First-principles data

surface dissociation step CH₃I* + * → CH₃* + I* on Co/Si-terminated CoSi₂(110) / rev-vdW-DF2 (remark: not checked against measurements) / reaction energy with each species adsorbed separately: -1.18 eV
the reaction WO2* → WO* + O* on Si-terminated tetragonal WSi2(112) precovered with 16.9 Si per nm², 1.24 nm² cell / RPBE//rev-vdW-DF2 (remark: this method puts whole depositions too far uphill; the surface itself rearranges; an adsorbed state may be short-lived; the layer rearranges into a lower form than its reference; the layer has a lower arrangement that the search missed) / reaction energy with each species adsorbed separately: -1.16 eV
reaction Rh(C2H4)(Cp)* → Rh(C2H4)* + (Cp)* on Rh(100) / rev-vdW-DF2 (remark: this method puts whole depositions too far uphill; a bond is so stretched that an adsorbate may be little more than its pieces; a pose with a barely broken bond is lower) / reaction energy with each species adsorbed separately: -0.30 eV
reaction Al(hfac)Cl2* → AlCl2* + hfac* on Al/Cu-terminated η2-CuAl(001) (axes b < c < a), hfac: hexafluoroacetylacetonate / rev-vdW-DF2 (remark: this method puts whole depositions too far uphill) / reaction energy with each species adsorbed separately: 0.75 eV
the reaction (Cp)* → CHCHCHCHCH* on Al-terminated NiAl(100) / RPBE//rev-vdW-DF2 (remark: not checked against measurements) / reaction energy with each species adsorbed separately: 0.16 eV
amorphous Si3N4 with 4.3 F and 4.3 NH per nm², etch step (*N)SiF3 + Cl(g) → *N• + SiClF3(g) (Cl• breaking the last Si-N back bond, from the Si side; once the site has reacted with 2 HF), 1.16 nm² cell, Si site starting with 1.57, 1.58 and 1.58 Å bonds to F and one 1.67 Å bond to N / HSE06-D3(BJ)//r2SCAN+rVV10 (remark: not checked against measurements; its edge-sharing tetrahedra may be unusually reactive; one patch of a glass that a learned potential made; one site of one small amorphous model; the surface is metastable, as it has a lower form; without the halogen atom's spin-orbit coupling) / ΔE (separated reactants → separated products): 0.59 eV
reaction Hf(CH3)(NH3)Cp2* → Hf(CH3)Cp2* + NH3* on Hf/N-terminated HfN(100) / optB88-vdW//rev-vdW-DF2 (remark: this method puts whole depositions too far uphill) / reaction energy with each species adsorbed separately: -1.28 eV
amorphous Y2Si2O7, reaction Si-O + NH3 → Si-NH2 + H-O of one molecule with one Si-O bond, at one 1.61 Å bond picked for a low transition state, with the attacked Si bonded to 4 O, and the leaving O to 1 Si and 2 Y at angles of 88° and 141° to the bond / rev-vdW-DF2 on r2SCAN+rVV10 geometries (remark: the same calculation in r2SCAN+rVV10 missed its lab check on reaction energies; a learned potential made the glass; other bonds change too; the search is unsure in glasses with a metal; the attacked bond doesn't fully break) / reaction energy relative to the gas-phase molecule and the pristine glass (negative = exothermic): 0.13 eV
the reaction Al(N(CH3)2)* → Al* + N(CH3)2* on Al/Rh-terminated RhAl(110) precovered with 4.0 Cl per nm², 1.01 nm² cell / r2SCAN+rVV10//rev-vdW-DF2 (remark: this method puts whole depositions too far uphill; the layer rearranges into a higher form than its reference, and a lower one may exist; an adsorbed state may be short-lived) / reaction energy with each species adsorbed separately: 1.61 eV
Si₂H₆* → 2 SiH₃* step on MoSi₂(112) (tetragonal, Si-terminated) at an I precoverage of 5.6 atoms per nm², 1.24 nm² surface supercell / r2SCAN+rVV10//rev-vdW-DF2 (remark: not checked against measurements; the surface itself rearranges; the search may have missed a lower arrangement of the layer) / reaction energy with each species adsorbed separately: -0.03 eV
hydroxylated α-cristobalite SiO₂(101) (single silanols, 4.9 OH/nm²), reaction O-AlMe(OiPr)* + NH3 → O-AlMe(NH2)* + iPrOH (co-reactant's ligand exchange; following O-H* + AlMe2(OiPr) → O-AlMe(OiPr)* + CH4; the grafted Al is bonded to one O and one OH of the surface), 1.63 nm² surface cell / rev-vdW-DF2//r2SCAN+rVV10 (remark: not checked against measurements) / reaction energy at the best site found, after byproduct desorption and relative to the separated reactants: 0.77 eV / E(adsorbed products before desorption) − E(separated reactants): -0.17 eV
H-terminated Ge(110) (one H per surface Ge atom), etch step (*Ge)(*GeH)2GeH + H(g) → Ge-H-Ge, with the radical bridging the two atoms whose bond has parted (H• breaking the Ge-Ge chain bond), 1.36 nm² supercell / HSE06-D3(BJ)//r2SCAN+rVV10 (remark: not checked against measurements; the product isn't quite the equation's) / reaction energy at the most favourable site found (product relative to separated reactants): -0.58 eV